Calculated properties

crystal	space group	system	method	largest eigenvalue of the κl tensor at room temperature (Peierls–Boltzmann equation, DFT-PBEsol) [W/m·K]	directionally averaged isotopically pure lattice thermal conductivity κ_lat at room temperature from the Boltzmann transport equation with the PBEsol functional [W/m·K]	PBEsol-BTE ratio of four-phonon to total scattering for heat-transporting modes at room temperature [%]	thermal-conductivity-weighted median phonon mean free path Λ50 at room temperature (Boltzmann transport, PBEsol) [nm]	κ_lat (a axis, 300 K, PBEsol BTE) [W/m·K]	lattice thermal conductivity along the b axis at room temperature from the Boltzmann transport equation with PBEsol [W/m·K]
tetragonal barium copper oxide (BaCu2O2)	I41/amd, No. 141	temperature: 300	DFT-PBEsol	2.25	2.10	21.8	7.8	2.25	2.25
monoclinic gallium titanium oxide (Ga4TiO8)	C2/m, No. 12	temperature: 300, grain: 20	DFT-PBEsol	15.73	8.89	12.8	28.2	4.33	15.73